Simulation summary

hydroxylated monoclinic ZrO2(001), with 7.5 bridging OH per nm², Zr atom (in C9H17N2Zr; bonded to 2 N and 5 C, and to 3 O of the surface) of the adsorbed product of the step O-H* + ZrCp(NMe2)3 → O-Zr(C5H5)(NMe2)2* + HNMe2, coverage 0.93 per nm² by r2SCAN ΔSCF on r2SCAN+rVV10 geometries (remark: its lab check passed, but had no case like this; its calibration, in a metal, may not carry over; the product may have lower forms; less sure for a transition metal in a compound) => BE(Zr 3d5/2) relative to E_vac of the surface prior to adsorption (single-line experimental calibration) 186.04 eV
monoclinic HfO2(001) hydroxylated to 7.6 bridged OH groups/nm², Zr atom (in C8H26N4Zr; bonded to 4 N, and to 2 O of the surface) of reacted Zr(NMe2)4 (turned into C8H26N4Zr (with H2 from the slab, on O)), adsorbed at a surface density of 0.95 × 10¹⁴ per cm² by HSE06 ΔSCF on r2SCAN+rVV10 geometries (remark: its lab check passed, but had no case like this; its calibration, in a metal, may not carry over; other products may be lower; less sure for a transition metal in a compound) => BE(Zr 3d5/2) relative to E_vac of the surface prior to adsorption (single-line experimental calibration) 186.50 eV
α-cristobalite SiO2(101) surface with 4.9 single silanol groups per nm², Zr atom (in C6H17N3Zr; bonded to 3 N, and to 2 O of the surface) of the adsorbed product of the step O-Zr(NMe2)3* + H → O-Zr(NMe2)2(NMeCH2)* + H2 (earlier: Zr(NMe2)4 binds at O-H and loses NMe2 as HNMe2), adsorbed at a surface density of 0.61 × 10¹⁴ per cm² by PBEsol ΔSCF on r2SCAN+rVV10 geometries (remark: its lab check passed, but had no case like this; its calibration, in a metal, may not carry over; the product may have lower forms; less sure for a transition metal in a compound) => BE(Zr 3d5/2) relative to E_vac of the surface prior to adsorption (single-line experimental calibration) 185.47 eV